- Ti on Si's site near the interface of nitrided SiO2 on the polar faces of 4H-SiC, 3.1 Å into the 4H-SiC from interface 1, the Si face, (0001), of 4H-SiC against nitrided SiO2: TASK (remark: one site in one model) 0/-1 CTL referenced to the 4H-SiC VBM 2.68 eV
- threefold-coordinated As with a dangling bond, bonded to one As, one Ga and one In, near the interface of Al2O3 on the As-terminated In0.5Ga0.5As(001) surface, 1.4 Å into the In0.5Ga0.5As from interface 2, the lower As-terminated (001) face of In0.5Ga0.5As against Al2O3, total charge 0, reaction: among the atoms of As-H + HF, a step that breaks As-H, As-H and Al-F and forms As-F and H-H: HISS (remark: one path at one site in one model; a more direct path may be much lower; an end point may not be fully relaxed; more than one step, with one saddle converged; not checked against measurements) activation energy of the forward reaction 2.59 eV
- aluminium nitride, Y_{Al}-Zr_{Al} associate, charge 0, spin 1/2, about Cs symmetry, nucleus: Al with 4 N at 1.82 to 1.91 Å, 3.29 Å from the atom with the most spin, mean of 2 alike: PBEsol on HSE06 geometries (remark: the isotropic part lacks core polarization) ²⁷Al isotropic hyperfine coupling constant 5.22 MHz, b(²⁷Al) = (A∥ − A_iso)/2 1.05 MHz
- baddeleyite (zirconium(IV) oxide), La_{Zr}-H_{i} associate, charge -1, spin 1/2, about C1 symmetry, nucleus: La with 7 O at 2.26 to 2.46 Å, part of the defect, 3.61 Å from the atom with the most spin: r²SCAN on HSE06 geometries (remark: this charge is never the stable one) net spin within the atom's Voronoi cell 0.006 electrons